Formula  Space group  Case  Theory  Remark  Result
Al5B2P7  Imm2  biaxially strained by -1.5% in the (001) plane  PBEsol  -  calculated minimum direct energy gap 0.787 eV
AsGaInN  P3m1  -  PET-MAD-S 1.6 (machine-learned potential)  -  single-crystal elastic constant C44 22.26 GPa; polycrystalline Poisson's ratio ν (Hill average) 0.373; longitudinal wave speed cL in a polycrystal 4.196 km s⁻¹; polycrystalline transverse sound velocity 1.890 km s⁻¹; Debye temperature (elastic) 238.2 K
AlGaN5ScY2  Cm  -  PBEsol  -  atomic volume 11.7 Å^3/atom
Ge7Si  C2/m  +1% biaxial strain in the (001) plane  PBEsol  -  unit cell dimension a 11.39 Å; cell parameter along the b axis 8.075 Å; c lattice constant 7.967 Å; theoretical density 4.861 g cm⁻³; average nearest-neighbor distance ⟨dNN⟩ 2.438 Å; minimum first-shell coordination distance d_min of Ge 2.418 Å
MoTe8Zr  P422  -  LDA  doubtful: it includes the strain energy of another functional's geometry  E_f -0.34 eV atom⁻¹
AgAl3Cu  P2/m  -  PET-OMat-S (machine-learned potential)  -  lowest Γ-point phonon frequency excluding acoustic modes (imaginary reported as negative) 53.88 cm⁻¹
ordered MoTe1.5S0.5  -  two-dimensional (2D) nanosheet, biaxially strained in plane by +1.2%  HSE06@PBE  doubtful  ionization energy 4.91 eV
Ir4NiSi10  I4/m  -  PBEsol  -  atomic volume 14.8 Å^3/atom